niobium molybdenum oxide (Nb₂MoO₈) in Cmm2, #35, +3% biaxial strain in the (001) plane, other dimensions held
functional: HSE06
calculated Eg (direct): 2.852 eV
mean in-plane stress σ∥ (positive = tensile): 14.21 GPa

NpAl₃ intermetallic in Pm3̄m, #221, +1.5% uniaxial strain along [110]
functional: SCAN+rVV10
remark: not the ground state
magnetic moment per atom: 1.05 Bohr magnetons per atom

ZrNbO4 in I-4m2
functional: LDA
calculated band gap: 0.00 eV

chalcopyrite copper gallium ditelluride in I4̄2d, #122, +1.5% uniaxial strain along [100]
functional: PBEsol
calculated band gap: 0.32 eV
experiment: unstrained CuGaTe2 (chalcopyrite, I-42d): band gap 1.23 eV

CH₅NO₂ in Pc, #7, at 1 GPa
functional: MACE-MPA-0+D3(BJ) (machine-learned potential)
V/N: 8.5 Å³ per atom

sodium calcium yttrium fluoride (NaCaYF₆) in P3, #143
functional: PBEsol
remark: doubtful
reciprocal of the direction-averaged inverse hole effective mass: 4.328 mₑ

Ta3NbCo8Ga4 in Pm-3m, spins alternating (110) planes
functional: MS-B86bl
remark: doubtful: the cells may differ in a second way, such as a distortion that only some of them made, so their differences needn't come from the stated change
average DOS within approximately ±0.4 eV of the Fermi level: 0.561 states/eV per atom

Sc₅PdSn₄ intermetallic in P4/mmm, #123
functional: PET-OMAD-S (machine-learned potential)
V/N: 21.0 Å³ per atom

ScGa3Al3N7 in Cm
functional: PBEsol
formation enthalpy: -1.12 eV/atom

MgSnSi₂O₇ in C2, #5
functional: PBEsol
lowest photon energy hν with α ≥ 10 μm⁻¹: 4.820 eV
reflectivity at 589 nm: 8.822 %
optical constant n at 589 nm: 1.845
extinction coefficient k at 589 nm: 0.000
optical constant n at 193 nm: 1.826
extinction coefficient k at 193 nm: 0.323

Hf2Zr6ON in P4/mmm, P4/mmm order with 33% unlike pairs
functional: PBEsol
V/N: 18.1 Å³ per atom

MnH₂ (manganese(II) hydride) in I4/mmm, #139
functional: optB88-vdW
remark: not the ground state
magnetic moment per atom: 0.00 Bohr magnetons per atom